DFT results

Q: What does DFT-PBEsol give for a neutral missing molybdenum atom (V_Mo) in cubic HfMo₂ (Fd3̄m) (24-atom supercell, Hf-rich conditions)?
A: The formation energy is 3.1 eV.

Q: What does PET-MAD-S 1.6 (machine-learned potential) give for neutral nitrogen in an interstitial position (Nᵢ) in orthorhombic Pt₄GeSi₃ (Pmc2₁) (32 atoms per supercell, pure elements as reference)?
A: The formation energy is 1.8 eV.